Simulation summary

formula	space group	system	functional	result	expt.
Mg-Rh-Ni compound Mg4RhNi	I422, no. 97	-	r²SCAN	lattice constant a 6.170 Å; lattice constant c 5.543 Å	-
calcium lanthanum silver silicide (CaLaAgSi3)	Fmmm, no. 69	Si-site Zn (ZnSi) (site 1 of 2), sublattice concentration 1/12	r²SCAN	lattice constant a 8.393 Å; lattice constant b 8.728 Å; lattice constant c 14.57 Å; mean distance from the doped site to its 3 nearest neighbours 2.418 Å; change in volume per atom 0.695 %	-
Pb2GeBr6	P-31m, no. 162	Pb-site Sb (SbPb), sublattice concentration 1/6	r²SCAN+rVV10	lattice constant a 7.443 Å; lattice constant c 6.225 Å; change in volume per atom -0.283 %	-
lanthanum iridium rhodium arsenide (LaIrRhAs2)	P4/nmm, no. 129	-	r²SCAN	lattice constant a 4.358 Å; lattice constant c 9.867 Å; density 10.35 g/cm³; mean distance to the nearest neighbour 2.638 Å; shortest distance between two atoms 2.456 Å	-
frankdicksonite (barium fluoride)	-	-	HSE06	lattice constant a 6.207 Å; density 4.869 g/cm³; mean distance to the nearest neighbour 2.688 Å; mean distance from Ba to its 8 nearest neighbours 2.688 Å	a = 6.184 Å (single crystal), density 4.89 g/cm³ (fluorite, single crystal)
zirconium tritelluride	-	2D form	r²SCAN	lattice constant a 3.989 Å; lattice constant b 5.982 Å; height between the outermost atoms 6.755 Å	-
TaK3Se2Po2	Fmm2, no. 42	Ta-site Hf (HfTa), sublattice concentration 1/4	r²SCAN	lattice constant a 11.39 Å; lattice constant b 12.40 Å; lattice constant c 8.618 Å; mean distance from the doped site to its 2 nearest neighbours 2.475 Å; change in volume per atom 0.218 %	-
magnesium mercury zinc sulfide (MgHg3Zn2S6)	Cm, no. 8	S-site Se (SeS) (next to 2 Hg and 2 Zn), sublattice concentration 1/18	r²SCAN	lattice constant a 15.01 Å; lattice constant b 4.016 Å; lattice constant c 9.615 Å; mean distance from the doped site to its 4 nearest neighbours 2.555 Å; change in volume per atom 0.794 %	-
MoW3SSe7	Pm, no. 6	-	r²SCAN+rVV10	lattice constant a 5.689 Å; lattice constant b 3.286 Å; lattice constant c 13.07 Å	-
ordered Ga0.8Al0.2As	I-4, no. 82	-	PBEsol	lattice constant a 8.995 Å; lattice constant c 5.689 Å; density 4.909 g/cm³; mean distance to the nearest neighbour 2.462 Å; shortest distance between two atoms 2.459 Å	-
zirconium sulfide (Zr5S2)	P-1, no. 2	-	r²SCAN	lattice constant a 6.184 Å; lattice constant b 6.441 Å; lattice constant c 7.618 Å	-
platinum gallium phosphide (Pt5GaP)	P4/mmm, no. 123	Ga-site Ag (AgGa), sublattice concentration 1/4	r²SCAN	lattice constant a 3.901 Å; lattice constant c 6.983 Å; mean distance from the doped site to its 12 nearest neighbours 2.841 Å; change in volume per atom 0.771 %	-